V<sub>3</sub>MnFe<sub>2</sub> in P4/mmm was studied in DFT-r2SCAN, where its magnetization M equals 0.31 μ_B/atom.